First-principles data

Task: estimate the PET-OMat-S (machine-learned potential) result for MnFe3Sn4 [R3].
Answer: modulus of rigidity (Hill average) 29.67 GPa, aggregate Young's modulus Y (VRH) 81.61 GPa, elastic stiffness constant C11 136.5 GPa, elastic stiffness constant C12 96.24 GPa, elastic stiffness constant C13 89.17 GPa and elastic stiffness constant C33 162.6 GPa

Q: What does PET-OMat-S (machine-learned potential) give for Cu₂AgBa [R3̄m, no. 166]?
A: The modulus of rigidity (Hill average) is 14.26 GPa, the aggregate Young's modulus Y (VRH) is 38.33 GPa, the elastic stiffness constant C11 is 82.03 GPa, the elastic stiffness constant C12 is 53.09 GPa, the elastic stiffness constant C13 is 15.30 GPa and the elastic stiffness constant C33 is 57.89 GPa.

Q: What does PET-OMat-S (machine-learned potential) give for MnTe₂ (manganese ditelluride) [Pnnm, no. 58]?
A: The modulus of rigidity (Hill average) is 65.97 GPa, the aggregate Young's modulus Y (VRH) is 170.8 GPa, the Hill-averaged Poisson ratio is 0.295, the longitudinal wave speed cL in a polycrystal is 5.343 km/s, the polycrystalline transverse sound velocity is 2.882 km/s and the ΘD (elastic) is 343.9 K.

Task: estimate the PBEsol result for Ni₅B₂ [Cmmm, no. 65].
Answer: modulus of rigidity (Hill average) 78.08 GPa, aggregate Young's modulus Y (VRH) 211.3 GPa, Hill-averaged Poisson ratio 0.353, longitudinal wave speed cL in a polycrystal 6.428 km/s, polycrystalline transverse sound velocity 3.062 km/s and ΘD (elastic) 493.4 K

Task: estimate the MACE-MPA-0 (machine-learned potential) result for ZnCoTiSc [P4mm, no. 99].
Answer: modulus of rigidity (Hill average) 41.28 GPa, aggregate Young's modulus Y (VRH) 108.7 GPa, elastic stiffness constant C11 156.2 GPa, elastic stiffness constant C12 81.40 GPa, elastic stiffness constant C13 75.74 GPa and elastic stiffness constant C33 120.8 GPa

Task: estimate the r²SCAN result for PbZn₂Se₄ [I4̄2m, no. 121].
Answer: modulus of rigidity (Hill average) 19.79 GPa, aggregate Young's modulus Y (VRH) 49.89 GPa, elastic stiffness constant C11 48.59 GPa, elastic stiffness constant C12 26.58 GPa and elastic stiffness constant C13 26.82 GPa

Task: estimate the WC result for PbBaGe₂O₆ [Fm3̄m, no. 225].
Answer: modulus of rigidity (Hill average) 117.7 GPa, aggregate Young's modulus Y (VRH) 287.3 GPa, elastic stiffness constant C11 284.0 GPa, elastic stiffness constant C12 115.0 GPa, elastic stiffness constant C44 147.0 GPa and Hill-averaged Poisson ratio 0.221

Q: What does SevenNet-0 (machine-learned potential) give for CoLiN [Pmn2₁, no. 31]?
A: The modulus of rigidity (Hill average) is 31.01 GPa, the aggregate Young's modulus Y (VRH) is 85.02 GPa, the Hill-averaged Poisson ratio is 0.371, the longitudinal wave speed cL in a polycrystal is 5.714 km/s, the polycrystalline transverse sound velocity is 2.589 km/s and the ΘD (elastic) is 409.5 K.

Task: estimate the EAM (force field) result for Cu₅Pd₂ [C2/c, no. 15].
Answer: modulus of rigidity (Hill average) 30.55 GPa, aggregate Young's modulus Y (VRH) 85.10 GPa, Hill-averaged Poisson ratio 0.393, longitudinal wave speed cL in a polycrystal 4.208 km/s, polycrystalline transverse sound velocity 1.769 km/s and ΘD (elastic) 254.0 K

Task: estimate the MACE-MPA-0 (machine-learned potential) result for Ir₇Cr₃ [C2/m, no. 12].
Answer: modulus of rigidity (Hill average) 211.6 GPa, aggregate Young's modulus Y (VRH) 517.7 GPa, Hill-averaged Poisson ratio 0.224, longitudinal wave speed cL in a polycrystal 5.759 km/s, polycrystalline transverse sound velocity 3.436 km/s and ΘD (elastic) 470.7 K

Task: estimate the PBEsol result for MgZnSeTe [Pmm2].
Answer: modulus of rigidity (Hill average) 17.81 GPa, aggregate Young's modulus Y (VRH) 47.57 GPa, Hill-averaged Poisson ratio 0.336, longitudinal wave speed cL in a polycrystal 3.998 km/s and polycrystalline transverse sound velocity 1.988 km/s

Q: What does PET-OMAD-S (machine-learned potential) give for W₄VGe₃ [I4/mcm, no. 140]?
A: The modulus of rigidity (Hill average) is 109.1 GPa, the aggregate Young's modulus Y (VRH) is 283.1 GPa, the elastic stiffness constant C11 is 407.2 GPa, the elastic stiffness constant C12 is 177.0 GPa, the elastic stiffness constant C13 is 144.1 GPa and the elastic stiffness constant C33 is 364.8 GPa.